Simulation summary

When tantalum nitride (P-6m2, #187) (WC prototype, tensile loading in the [0001] direction at fixed hydrostatic pressure P = 8 GPa, other stresses relaxed, stress and strain referenced to equilibrium at P) is calculated with RPBE, the true tensile stress (at 15% tensile strain) is 83.4 GPa. When an ordered alloy formed by replacing 1 out of every 16 Si atoms with Mg in silicon (Fd-3m, #227) (cell formula Si15Mg, SG F-43m, charge 0, tensile axis [111], other σ_ij = 0) is calculated with GGA-PBEsol (remark: the structure may change to another form before the highest stress), the true tensile stress (at 2.5% tensile strain) is 1.72 GPa, the true tensile stress (at 2.8% tensile strain) is 2.06 GPa, the true tensile stress (at 3.1% tensile strain) is 2.39 GPa, the true tensile stress (at 3.8% tensile strain) is 3.11 GPa, the true tensile stress (at 5% tensile strain) is 4.52 GPa and the true tensile stress (at 7.5% tensile strain) is 7.28 GPa.